DFT results

When the recoil ejection of H from the surface of Si(111), with one H on each top Si atom, then modified (added HCl: 2.6 per nm²) (kick along the outward normal to the H atom, which has 1 H-Si bond to the surface and lies 0.70 Å below the highest atom, 1.15 nm² cell at 0 K) is calculated with r²SCAN molecular dynamics (remark: not checked against measurements), the estimated outward kinetic energy Ek retained by the hydrogen atom after ejection by a recoil of 3.776 eV is 0.09 eV and the estimated outward kinetic energy Ek retained by the hydrogen atom after ejection by a recoil of 5.354 eV is 1.71 eV.